Calculated properties

CuTe (cupric telluride) in P4/nmm by r2SCAN+rVV10 → ħω_p 4.85 eV, rms electron group velocity at E_F 6.35 ×10⁵ m/s, λ × ρ_0 13.8 ×10⁻¹⁶ Ω m², minimum unscreened plasma frequency 3.72 eV, largest intraband plasma frequency 5.32 eV, product of resistivity and electron mean free path along the most favourable axis 11.7 ×10⁻¹⁶ Ω m²
RhPt6In in C2/m by r2SCAN → ħω_p 3.89 eV, rms electron group velocity at E_F 2.94 ×10⁵ m/s, λ × ρ_0 11.1 ×10⁻¹⁶ Ω m², minimum unscreened plasma frequency 3.48 eV, largest intraband plasma frequency 4.18 eV, product of resistivity and electron mean free path along the most favourable axis 9.74 ×10⁻¹⁶ Ω m²
BiNi2Te3 in C2/m by r2SCAN+rVV10 → ħω_p 3.39 eV, rms electron group velocity at E_F 5.33 ×10⁵ m/s, λ × ρ_0 25.4 ×10⁻¹⁶ Ω m², minimum unscreened plasma frequency 2.43 eV, largest intraband plasma frequency 4.07 eV, product of resistivity and electron mean free path along the most favourable axis 18.3 ×10⁻¹⁶ Ω m²
ordered Zr0.25Ti0.75Pd3 in P4/mmm by r2SCAN → ħω_p 2.28 eV, rms electron group velocity at E_F 3.11 ×10⁵ m/s, λ × ρ_0 37.3 ×10⁻¹⁶ Ω m², minimum unscreened plasma frequency 1.93 eV, largest intraband plasma frequency 2.44 eV, product of resistivity and electron mean free path along the most favourable axis 33.1 ×10⁻¹⁶ Ω m²
Ca2RhZn3Ge4 in P-4m2 by r2SCAN → ħω_p 5.08 eV, rms electron group velocity at E_F 7.28 ×10⁵ m/s, λ × ρ_0 15.0 ×10⁻¹⁶ Ω m², minimum unscreened plasma frequency 3.74 eV, largest intraband plasma frequency 5.63 eV, product of resistivity and electron mean free path along the most favourable axis 12.7 ×10⁻¹⁶ Ω m²
Ca2PtZn3Ga4 in P-4m2 by r2SCAN → ħω_p 5.88 eV, rms electron group velocity at E_F 8.02 ×10⁵ m/s, λ × ρ_0 11.8 ×10⁻¹⁶ Ω m², minimum unscreened plasma frequency 4.64 eV, largest intraband plasma frequency 6.41 eV, product of resistivity and electron mean free path along the most favourable axis 9.94 ×10⁻¹⁶ Ω m²
Ru2Ir in C2/m by r2SCAN → ħω_p 7.94 eV, rms electron group velocity at E_F 6.64 ×10⁵ m/s, λ × ρ_0 5.39 ×10⁻¹⁶ Ω m², minimum unscreened plasma frequency 7.19 eV, largest intraband plasma frequency 8.37 eV, product of resistivity and electron mean free path along the most favourable axis 4.56 ×10⁻¹⁶ Ω m²
Mg4InGa3 in P4/mmm by r2SCAN → ħω_p 8.61 eV, rms electron group velocity at E_F 12.9 ×10⁵ m/s, λ × ρ_0 9.19 ×10⁻¹⁶ Ω m², minimum unscreened plasma frequency 8.40 eV, largest intraband plasma frequency 8.71 eV, product of resistivity and electron mean free path along the most favourable axis 9.04 ×10⁻¹⁶ Ω m²